Compound; Case; Functional; Remark; Result
reaction Al(CH₃)₃* + TaBr₅* → Al(CH₃)₃Br* + TaBr₄* on the Al-terminated Al₃Ta(110) surface; -; harmonic transition-state theory on RPBE//rev-vdW-DF2; "close to its periodic image, so may depend on the cell's size; only an estimate, as no saddle converged; further bonds break past the saddle"; "lg(kf/s⁻¹) at 200 °C, site-normalised, unit coverages 1.3; lg(kf/s⁻¹) at 300 °C, site-normalised, unit coverages 3.2; lg(kf/s⁻¹) at 400 °C, site-normalised, unit coverages 4.5; log10 of the reverse rate coefficient in s⁻¹ per surface site at 300 °C, for unit coverages of the reacting species -6.7"
otherwise H-terminated Si(001)-(2×1) with rebonded SB steps; reaction Ge2H6(g) → GeH3* + GeH3* (dissociative adsorption) at the two atoms of the upper terrace's last dimer (bare Si and bare Si), 4.73 nm² supercell; HSE06-D3(BJ)//r2SCAN+rVV10 with a ωB97M-V cluster correction; "not checked against measurements; other bonds change too; the product isn't quite the equation's"; E_rxn (product vs. separated reactants) -1.40 eV
supported Ir_6 cluster on a single layer of MoS₂; putative global minimum, unreacted with the surface; r2SCAN+rVV10; this method missed its lab check; "Eb = [n E_adatom/slab − E_cluster/slab − (n − 1) E_slab]/n 1.64 eV; energy required to detach a single atom from the cluster onto the bare surface as an isolated adatom 2.24 eV; energy per atom relative to the bulk metal 2.75 eV; Eb/n relative to isolated gas-phase atoms (positive = bound) 4.83 eV"
rocksalt (RS) Al₀.₇₅Sc₀.₂₅N supercell with 18.8 substitutional Mg atoms per 100 cation sites and 6.25 compensating vacancies per 100 N sites; stress-free, Al₂₇Sc₁₂Mg₉N₄₅ SQS supercell, one configuration; HSE06 on r2SCAN+rVV10 geometries; this method missed its lab check; calculated VBM–CBM gap (counting any defect levels) 2.05 eV